Simulation summary

formula, symmetry, system, functional, remark, result
Al3Zr, I4/mmm, "free-standing 0.71 nm thick (110) film, D023 structure, 5 atomic layers, both faces Al-terminated", r2SCAN meta-GGA, -, "electronic density of states at the Fermi energy, N(E_F) 0.487 states/(eV atom)"
bare Ni(111), -, "ordered monolayer of the thiol C6H6S (R-SH → RS* + ½ H2, R = phenyl), 3.85 molecules per nm², 2 per cell", rev-vdW-DF2, "this kind of calculation missed its lab check; such tilts were far too large; a ring has leant over, and binds through its carbons", average chain tilt angle with respect to the surface normal 48 °
"Si interface diffusion at the Rh(111) ∥ TaN(0001) CSL interface (WC-type TaN, Ta termination)", -, "lattices matched 16:13 by surface cells, in-plane rotation 13.9°, TaN lattice strained to fit by 1.5% and 1.5%", GGA-PBEsol, "the same calculation in r2SCAN missed its lab check; an idealized interface; may depend on the cell's width; metastable, as the host can rebuild around the defect", ΔE for moving the solute from its most stable bulk Rh site to the segregation site (negative = downhill) -0.03 eV
amorphous indium gallium zinc oxide with an atomic ratio of In:Ga:Zn = 3:2:1, -, "Ga atom (bonded to 4 O; 3.24 Å from the defect) at an O vacancy (charge 0; the missing O was bonded to 1 In, 1 Ga and 1 Zn; nearest metals Zn at 1.6 Å, Ga at 1.6 Å, In at 2.2 Å, Ga at 3.2 Å and Ga at 3.7 Å)", HSE06 on r²SCAN geometries, "such values missed their lab check; a learned potential made the glass; the sign means little, as η is near 1", ⁷¹Ga quadrupolar coupling constant C_Q 20.7 MHz